Computed values

gaseous InH(OH), name: hydrido(hydroxo)indium / G0W0@ωB97X-D3(BJ)//ωB97X-D3(BJ) (remark: not checked against measurements) / electron binding energy of occupied level 7, numbered downward from the highest with degenerate levels taken together: 15.7 eV / electron binding energy of occupied level 8, numbered downward from the highest with degenerate levels taken together: 24.7 eV / electron binding energy of occupied level 9, numbered downward from the highest with degenerate levels taken together: 25.0 eV / electron binding energy of occupied level 10, numbered downward from the highest with degenerate levels taken together: 29.5 eV
SiH4* → SiH3* + H* on Mo(110) already carrying 2.7 × 10¹⁴ N(CH3)2/cm², 1.12 nm² cell / harmonic transition-state theory on rev-vdW-DF2 (remark: this method missed its lab check on clean surfaces' barriers) / log10(k_rev/s⁻¹) at 300 °C, per site at unit coverages: 8.5 / log10 of the probability of reaction per impinging gas molecule at 300 °C, provided the layer does not block it: 0.0
h-BN (No. 194), N_B, at the measured lattice, charge +2, D3h symmetry, atom: the defect's N, with 3 N as neighbours / PBEsol / Einstein wavenumber ν̃_E in the stiffest direction with the remaining atoms held fixed: 1106 cm^-1
Co diffusion along the coincidence interface of Cu(111) with two sheets of 2H-MoS2, matched at 19:12 surface cells, rotated by 6.6°, MoS2 strained by -0.2% and -0.2% / r2SCAN+rVV10 (remark: the same calculation in r2SCAN missed its lab check; an idealized interface) / activation energy for diffusion along [-101] (including any defect formation energy): 1.44 eV / activation energy for diffusion along [1-21] (including any defect formation energy): 1.44 eV / activation energy in the easiest direction minus the bulk value: -0.67 eV / activation energy of the triple product sδD_gb minus that of bulk diffusion (easiest direction): -0.71 eV